DFT results

compound & symmetry & theory & result \\
\hline
Os2NBr8 & C2/m & r2SCAN+rVV10 & main component V$_{zz}$ of the EFG tensor at N -5.73 ×10²¹ V/m²; EFG asymmetry parameter η at the N site 0.09; magnitude of C$_{Q}$(N) 2.83 MHz; N NQR frequency ν$_{NQR}$ (highest line) 2.19 MHz \\
Ta3Nb4In & P4/mmm & DFT-r2SCAN & Ta 5d PDOS at E$_{F}$ (states/eV/Ta atom) 0.86; Nb 4d PDOS at E$_{F}$ (states/eV/Nb atom) 1.03; In 5s PDOS at E$_{F}$ (states/eV/In atom) 0.079; In 5p PDOS at E$_{F}$ (states/eV/In atom) 0.39 \\